We ran PBEsol on HfZrB [P2/m] (1 + 1 superlattice) and found that its formation enthalpy is -0.52 eV per atom. When orthorhombic MnCoSi [Pnma, orthorhombic] is calculated with r2SCAN, the formation enthalpy is -0.48 eV per atom.